Calculated properties

Co2BC3 (space group Fmmm, No. 69)
functional: SCAN+rVV10
remark: doubtful
spin polarization around the Fermi energy: -29.02 %
maximum local spin moment: 1.284 Bohr magnetons